HSE06 gives C on O's site next to F on O's site in α-Al2O3 (R-3c) (charge +1, spin 1, about C1 symmetry, nucleus: Al with 5 O at 1.85 to 1.99 Å and 1 C at 1.97 Å, 1.97 Å from the atom with the most spin) (remark: the ground state is unsure) a quadrupole coupling eQVzz/h of ²⁷Al of -7.78 MHz, a field-gradient asymmetry η of 0.39, a net spin on the atom (in its Voronoi cell) of 0.039 electrons, a net s spin on the atom (in its PAW sphere) of 0.003 electrons, a net p spin on the atom (in its PAW sphere) of 0.011 electrons and a net d spin on the atom (in its PAW sphere) of 0.010 electrons.